Computed values

1. tantalum trialuminide in I4/mmm, #139, D0₂₂ structure, compressive loading in the [100] direction, remaining stresses relaxed: r2SCAN meta-GGA distance between the Ta-Al neighbours that the load stretches most (at 14% compressive strain) 3.045 Å